DFT results

- Ag2TeS3 (Cc), Nb on Te's site, in the growth that favours it most: r2SCAN with HSE06 band edges formation energy with Fermi level at valence band top (charge +1) 0.33 eV, formation energy with Fermi level at valence band top (charge 0) 1.32 eV, formation energy with Fermi level at valence band top (charge -1) 2.74 eV
- YPSe4 (P-1): r2SCAN+rVV10 exfoliation energy 15.2 meV/Å², exfoliation energy 58 meV/atom, layer ionisation energy 6.29 eV, layer electron affinity 4.48 eV
- half-Heusler MnPtSn(111) surface, terminated by Mn over Pt: DFT (r2SCAN) work function 3.70 eV
- GdPtP (P-6m2), (0001) surface, ending in half a plane of Gd over PtP: DFT (r2SCAN) surface energy 1.63 J/m2